Compound  Space group  System  Method  Result
CaCu  Pm-3m  -  HSE06  density of states within about 0.2 eV of the Fermi level 0.744 states/eV per atom; mean Fermi velocity 6.324 10⁵ m/s; shear modulus (Hill average) 17.55 GPa; Young's modulus (Hill average) 45.03 GPa; elastic constant C11 60.17 GPa; elastic constant C12 21.80 GPa
CrPt₆Bi  P4/mmm, #123  -  PBEsol  density of states within about 0.2 eV of the Fermi level 1.107 states/eV per atom; spin polarisation near the Fermi level 54.45 %; largest spin moment on one atom 2.864 μB; magnetocrystalline anisotropy per volume (positive for an easy axis) 2.937 MJ/m³; orbital moment of the most magnetic element 0.206 μB
WIr  Cmmm, #65  [001], [100] shear strain component = +4.5%  AM05  density of states within about 0.2 eV of the Fermi level 0.733 states/eV per atom; mean Fermi velocity 4.022 10⁵ m/s
V₂NiRh  Cmcm, #63  [100] axis strained uniaxially by +3%  PBEsol  density of states within about 0.2 eV of the Fermi level 1.120 states/eV per atom; energy relative to the unstrained cell 4.401 meV/atom; uniaxial stress, positive in tension 3.870 GPa